Calculated properties

With DFT (PBEsol), we obtain for silicon(IV) oxide (Cc) (+0.75% (001) biaxial strain) an energy relative to the unstrained cell of 0.046 meV/atom and a mean in-plane stress, positive in tension of 0.456 GPa. Calculations on Hg2ZnTe3 (I4/mmm) with DFT (PBEsol) yield an elastic constant C33 of 102.3 GPa, an elastic constant C44 of 16.97 GPa, a Poisson's ratio (Hill average) of 0.329, a longitudinal speed of sound in a polycrystal of 3.152 km/s, a transverse speed of sound in a polycrystal of 1.592 km/s and an elastic Debye temperature of 180.1 K. Calculations on Hg6SSe2Te3 (Pmm2) with DFT (PBEsol) yield a bulk modulus of 47 GPa. With HSE06 hybrid DFT, we obtain for ferrous niobate (P42/mnm) a density of 5.410 g/cm³, a mean distance to the nearest neighbour of 1.982 Å, a lattice constant a of 4.770 Å, a lattice constant c of 9.111 Å and a mean distance from the Fe site to its 6 nearest neighbours of 2.137 Å. Calculations on B2 ruthenium monoaluminide (Pm-3m) (+0.8% (110) biaxial strain) with DFT-LDA yield a density of states within about 0.2 eV of the Fermi level of 0.764 states/eV per atom, a mean Fermi velocity of 5.752 10⁵ m/s, an energy relative to the unstrained cell of 2.229 meV/atom and a mean in-plane stress, positive in tension of 3.446 GPa. With v2-sregTM, we obtain for MoSn2S2Se4 (C2/m) a magnetic moment of 0.20 μB per atom. Calculations on NiTlSe (C2/m) with r2SCAN+rVV10 yield a volume of 21.5 Å³ per atom. With DFT (PBEsol), we obtain for Ca6Bi2O (Fm-3m) a formation energy of -1.10 eV per atom.